Calculated properties

formula  symmetry  theory  formation energy relative to the convex hull [meV/atom]  atomization energy per atom [eV/atom]  ρ [g cm⁻³]  SOC-corrected formation energy [eV/atom]
tetragonal KBaOsO4  I4mm  DFT-r2SCAN  3  5.13  6.93  -1.938